{"compound": "ordered Ga0.5Al0.5N(11-20) surface", "space_group": "P3m1, No. 156", "system": "film thickness 7.9 Å", "method": "PBE", "γ_surf [J m⁻²]": 1.91}
{"compound": "AgPd2AuSn2(10-10) surface", "space_group": "P-3m1, No. 164", "system": "film thickness 8.0 Å", "method": "r²SCAN", "remark": "doubtful: it includes the strain energy of another functional's geometry", "γ_surf [J m⁻²]": 0.58}
{"compound": "chalcopyrite ZnSnAs2", "space_group": "I-42d", "system": "(110) surface, 8.3 Å film", "method": "MACE-MPA-0 (machine-learned potential)", "γ_surf [J m⁻²]": 0.51}
{"compound": "tetragonal zirconium trialuminide(100) surface", "system": "film thickness 4.0 Å", "method": "PBE", "γ_surf [J m⁻²]": 1.68}